Computed values

| Crystal | Symmetry | Case | Theory | Remark | EA [eV] |
|---|---|---|---|---|---|
| BiSbSTe<sub>2</sub> | R3m, rhombohedral | ultrathin sheet, layer number N = 1 | revPBE+D3 | doubtful | 5.06 |
| ordered GeS<sub>0.2</sub>Te<sub>0.8</sub> | Cm, monoclinic | (010) face, 6.1 Å slab | HSE06@PBE | - | 4.08 |
| Mo<sub>2</sub>W<sub>2</sub>S<sub>7</sub>Se | Pm, monoclinic | ultrathin sheet, 2-layer stack | r2SCAN | doubtful | 3.96 |
| beta-HgS | F-43m, cubic | (110) face, 8.3 Å slab | PBEsol+D3(BJ) | - | 4.68 |
| ZrSiN<sub>2</sub>O | Cc, monoclinic | (010) face, 8.6 Å slab | PBE | - | 3.50 |
| CuAlO2 | Pna21 | (100) surface, 13.0 Å film | PBEsol+U | - | 4.20 |
| KO<sub>4</sub>Cl | - | (001)-oriented slab, around 7 angstroms thick, outermost oxygen swapped out for selenium | LAK | - | 4.43 |
| HfZrO4 | Pc | (010) surface, 10.1 Å film | HSE06@PBE | - | 3.00 |